Within DFT-r2SCAN, BaMg3Zn2 in P6/mmm, no. 191 (spin-orbit: if heavy) is found to have an α²F-weighted log-average phonon energy from r2SCAN, including any correction for SOC of 10.4 meV, a clean-limit London penetration depth (r2SCAN, with any spin-orbit correction) of 47 nm, a ξ0 (clean limit, r2SCAN + any SOC correction) of 545 nm, a r2SCAN Fermi-surface spread of the superconducting gap Δk, including any spin-orbit correction of 45 %, a product λ⟨ω²⟩ of EPC constant and mean square phonon frequency in r2SCAN, with any SOC correction of 113 meV² and a Jd (clean limit) of 8 MA/cm².

Within DFT-r2SCAN, CoNiGe4 in P4/mmm, no. 123 (spin-orbit: if heavy) is found to have an α²F-weighted log-average phonon energy from r2SCAN, including any correction for SOC of 16.8 meV and a product λ⟨ω²⟩ of EPC constant and mean square phonon frequency in r2SCAN, with any SOC correction of 129 meV².

Within DFT-r2SCAN, CaC7 in Cmmm, no. 65 (spin-orbit: if heavy) is found to have an α²F-weighted log-average phonon energy from r2SCAN, including any correction for SOC of 26.8 meV, a clean-limit London penetration depth (r2SCAN, with any spin-orbit correction) of 52 nm, a ξ0 (clean limit, r2SCAN + any SOC correction) of 27 nm, a r2SCAN Fermi-surface spread of the superconducting gap Δk, including any spin-orbit correction of 67 % and a product λ⟨ω²⟩ of EPC constant and mean square phonon frequency in r2SCAN, with any SOC correction of 5128 meV².

MgMoB4 in P6/mmm, no. 191 (spin-orbit: if heavy) was studied in DFT-r2SCAN, where its α²F-weighted log-average phonon energy from r2SCAN, including any correction for SOC equals 39.3 meV, its clean-limit London penetration depth (r2SCAN, with any spin-orbit correction) equals 45 nm, its ξ0 (clean limit, r2SCAN + any SOC correction) equals 5035 nm and its product λ⟨ω²⟩ of EPC constant and mean square phonon frequency in r2SCAN, with any SOC correction equals 1061 meV².

Within DFT-r2SCAN, LiScRhH6 in F-43m (spin-orbit: if heavy) is found to have an α²F-weighted log-average phonon energy from r2SCAN, including any correction for SOC of 45.9 meV, a clean-limit London penetration depth (r2SCAN, with any spin-orbit correction) of 78 nm, a ξ0 (clean limit, r2SCAN + any SOC correction) of 167 nm, a r2SCAN Fermi-surface spread of the superconducting gap Δk, including any spin-orbit correction of 25 % and a product λ⟨ω²⟩ of EPC constant and mean square phonon frequency in r2SCAN, with any SOC correction of 3729 meV².

Within DFT-r2SCAN, Mg4BeB7 in P-6m2, no. 187 (spin-orbit: if heavy) is found to have an α²F-weighted log-average phonon energy from r2SCAN, including any correction for SOC of 49.3 meV, a clean-limit London penetration depth (r2SCAN, with any spin-orbit correction) of 42 nm, a ξ0 (clean limit, r2SCAN + any SOC correction) of 26 nm, a r2SCAN Fermi-surface spread of the superconducting gap Δk, including any spin-orbit correction of 98 % and a product λ⟨ω²⟩ of EPC constant and mean square phonon frequency in r2SCAN, with any SOC correction of 2750 meV².

Ti4VC5 in I4/m (spin-orbit: if heavy) was studied in DFT-r2SCAN, where its α²F-weighted log-average phonon energy from r2SCAN, including any correction for SOC equals 39.1 meV, its clean-limit London penetration depth (r2SCAN, with any spin-orbit correction) equals 56 nm, its ξ0 (clean limit, r2SCAN + any SOC correction) equals 330 nm, its r2SCAN Fermi-surface spread of the superconducting gap Δk, including any spin-orbit correction equals 60 % and its product λ⟨ω²⟩ of EPC constant and mean square phonon frequency in r2SCAN, with any SOC correction equals 1114 meV².

Y4N3 in I-43m, no. 217 (spin-orbit: if heavy) was studied in DFT-r2SCAN, where its α²F-weighted log-average phonon energy from r2SCAN, including any correction for SOC equals 31.7 meV and its product λ⟨ω²⟩ of EPC constant and mean square phonon frequency in r2SCAN, with any SOC correction equals 402 meV².

Within DFT-r2SCAN, Al2B3 in R-3m (spin-orbit: if heavy) is found to have an α²F-weighted log-average phonon energy from r2SCAN, including any correction for SOC of 38.6 meV, a clean-limit London penetration depth (r2SCAN, with any spin-orbit correction) of 29 nm, a ξ0 (clean limit, r2SCAN + any SOC correction) of 265 nm, a r2SCAN Fermi-surface spread of the superconducting gap Δk, including any spin-orbit correction of 84 % and a product λ⟨ω²⟩ of EPC constant and mean square phonon frequency in r2SCAN, with any SOC correction of 1432 meV².

Within DFT-r2SCAN, V2TcC in R-3m, no. 166 (spin-orbit: if heavy) is found to have an α²F-weighted log-average phonon energy from r2SCAN, including any correction for SOC of 19.7 meV, a clean-limit London penetration depth (r2SCAN, with any spin-orbit correction) of 50 nm, a ξ0 (clean limit, r2SCAN + any SOC correction) of 71 nm, a r2SCAN Fermi-surface spread of the superconducting gap Δk, including any spin-orbit correction of 56 % and a product λ⟨ω²⟩ of EPC constant and mean square phonon frequency in r2SCAN, with any SOC correction of 558 meV².

ScNb4C4N in I4/mmm (spin-orbit: if heavy) was studied in DFT-r2SCAN, where its α²F-weighted log-average phonon energy from r2SCAN, including any correction for SOC equals 26.7 meV, its clean-limit London penetration depth (r2SCAN, with any spin-orbit correction) equals 44 nm, its ξ0 (clean limit, r2SCAN + any SOC correction) equals 35 nm, its r2SCAN Fermi-surface spread of the superconducting gap Δk, including any spin-orbit correction equals 44 % and its product λ⟨ω²⟩ of EPC constant and mean square phonon frequency in r2SCAN, with any SOC correction equals 1375 meV².

copper disulphide in Pa-3, no. 205 (spin-orbit: if heavy) was studied in DFT-r2SCAN, where its α²F-weighted log-average phonon energy from r2SCAN, including any correction for SOC equals 17.9 meV, its clean-limit London penetration depth (r2SCAN, with any spin-orbit correction) equals 55 nm, its ξ0 (clean limit, r2SCAN + any SOC correction) equals 304 nm, its r2SCAN Fermi-surface spread of the superconducting gap Δk, including any spin-orbit correction equals 27 % and its product λ⟨ω²⟩ of EPC constant and mean square phonon frequency in r2SCAN, with any SOC correction equals 272 meV².

Within DFT-r2SCAN, Zr11N12 in P-3m1 (spin-orbit: if heavy) is found to have an α²F-weighted log-average phonon energy from r2SCAN, including any correction for SOC of 31.2 meV, a clean-limit London penetration depth (r2SCAN, with any spin-orbit correction) of 49 nm, a ξ0 (clean limit, r2SCAN + any SOC correction) of 60 nm, a r2SCAN Fermi-surface spread of the superconducting gap Δk, including any spin-orbit correction of 29 % and a product λ⟨ω²⟩ of EPC constant and mean square phonon frequency in r2SCAN, with any SOC correction of 1134 meV².

Within DFT-r2SCAN, Ti3VN3 in Cm, no. 8 (spin-orbit: if heavy) is found to have an α²F-weighted log-average phonon energy from r2SCAN, including any correction for SOC of 34.0 meV, a clean-limit London penetration depth (r2SCAN, with any spin-orbit correction) of 75 nm, a ξ0 (clean limit, r2SCAN + any SOC correction) of 470 nm and a product λ⟨ω²⟩ of EPC constant and mean square phonon frequency in r2SCAN, with any SOC correction of 748 meV².

Li3Mo2N4 in R-3m, no. 166 (spin-orbit: if heavy) was studied in DFT-r2SCAN, where its α²F-weighted log-average phonon energy from r2SCAN, including any correction for SOC equals 34.7 meV, its clean-limit London penetration depth (r2SCAN, with any spin-orbit correction) equals 83 nm, its ξ0 (clean limit, r2SCAN + any SOC correction) equals 331 nm and its product λ⟨ω²⟩ of EPC constant and mean square phonon frequency in r2SCAN, with any SOC correction equals 918 meV².

Within DFT-r2SCAN, Ti4Nb4C5N3 in R-3m, no. 166 (spin-orbit: if heavy) is found to have an α²F-weighted log-average phonon energy from r2SCAN, including any correction for SOC of 30.4 meV, a clean-limit London penetration depth (r2SCAN, with any spin-orbit correction) of 45 nm, a ξ0 (clean limit, r2SCAN + any SOC correction) of 50 nm, a r2SCAN Fermi-surface spread of the superconducting gap Δk, including any spin-orbit correction of 31 % and a product λ⟨ω²⟩ of EPC constant and mean square phonon frequency in r2SCAN, with any SOC correction of 1203 meV².

Within DFT-r2SCAN, NbGe in Pnma, no. 62 (spin-orbit: if heavy) is found to have an α²F-weighted log-average phonon energy from r2SCAN, including any correction for SOC of 12.8 meV, a clean-limit London penetration depth (r2SCAN, with any spin-orbit correction) of 85 nm, a ξ0 (clean limit, r2SCAN + any SOC correction) of 14 nm, a r2SCAN Fermi-surface spread of the superconducting gap Δk, including any spin-orbit correction of 19 % and a product λ⟨ω²⟩ of EPC constant and mean square phonon frequency in r2SCAN, with any SOC correction of 296 meV².

Within DFT-r2SCAN, Nb4C3Br2 in P-3m1, no. 164 (spin-orbit: if heavy) is found to have an α²F-weighted log-average phonon energy from r2SCAN, including any correction for SOC of 24.0 meV, a clean-limit London penetration depth (r2SCAN, with any spin-orbit correction) of 79 nm, a ξ0 (clean limit, r2SCAN + any SOC correction) of 66 nm, a r2SCAN Fermi-surface spread of the superconducting gap Δk, including any spin-orbit correction of 44 % and a product λ⟨ω²⟩ of EPC constant and mean square phonon frequency in r2SCAN, with any SOC correction of 729 meV².

V2CP MAX phase (spin-orbit: if heavy) was studied in DFT-r2SCAN, where its α²F-weighted log-average phonon energy from r2SCAN, including any correction for SOC equals 36.4 meV, its clean-limit London penetration depth (r2SCAN, with any spin-orbit correction) equals 55 nm, its ξ0 (clean limit, r2SCAN + any SOC correction) equals 2205 nm and its product λ⟨ω²⟩ of EPC constant and mean square phonon frequency in r2SCAN, with any SOC correction equals 655 meV².